Calculated properties

Calculations on a (110)-oriented MnPd4 surface [I4/m] (8.6 Å thick) with r²SCAN (remark: not the ground state) yield an avg. NN distance rNN of 2.687 Å, a slab thickness between the outermost nuclei of 7.588 Å and a shortest nearest-neighbor distance of 2.662 Å.
With r²SCAN, we obtain for a (110)-oriented CeSi2 surface [I4_1/amd] (7.1 Å thick) an avg. NN distance rNN of 2.588 Å, a slab thickness between the outermost nuclei of 5.815 Å and a shortest nearest-neighbor distance of 2.321 Å.
Calculations on a (010)-oriented K2PbSeTe surface [P2_1/m] (11.3 Å thick) with HSE06 yield an avg. NN distance rNN of 2.961 Å, a slab thickness between the outermost nuclei of 10.61 Å and a shortest nearest-neighbor distance of 2.628 Å.
With r²SCAN, we obtain for the (11-20) surface of WC-type ZrSe [P-6m2] (10.6 Å film) an avg. NN distance rNN of 2.713 Å, a slab thickness between the outermost nuclei of 9.414 Å and a shortest nearest-neighbor distance of 2.674 Å.
Calculations on a (110)-oriented ScPdNiGa surface [F-43m] (8.7 Å thick) with r²SCAN yield an avg. NN distance rNN of 2.561 Å, a slab thickness between the outermost nuclei of 6.761 Å and a shortest nearest-neighbor distance of 2.485 Å.
With r²SCAN, we obtain for the (10-10) surface of Sc3Ga4Ge2 [P-62m] (5.9 Å film) an avg. NN distance rNN of 2.655 Å, a slab thickness between the outermost nuclei of 4.542 Å and a shortest nearest-neighbor distance of 2.550 Å.
With r²SCAN, we obtain for a (001)-oriented SrIn2Bi surface [Pmmn] (15.2 Å thick) an avg. NN distance rNN of 3.176 Å, a slab thickness between the outermost nuclei of 13.52 Å and a shortest nearest-neighbor distance of 2.903 Å.
With r²SCAN, we obtain for the (110) surface of In8Sn [I4/mmm] (20.4 Å film) an avg. NN distance rNN of 3.200 Å, a slab thickness between the outermost nuclei of 18.20 Å and a shortest nearest-neighbor distance of 3.170 Å.